Simulation summary

compound & method & valence band offset ΔEv (positive if lower in the substrate) [eV] & conduction band offset ΔEc (positive if lower in the substrate) [eV] \\
\hline
magnesium oxide (100) [Fm-3m]/beryllium oxide (10-10) [P63mc] interface & r2SCAN+rVV10 with HSE06 band edges & 0.480 & -2.42 \\
strontium hydride bromide (001) [P4/nmm]/IGZO (11-20) [R3m] interface & r2SCAN+rVV10 with HSE06 band edges & 0.483 & 2.27 \\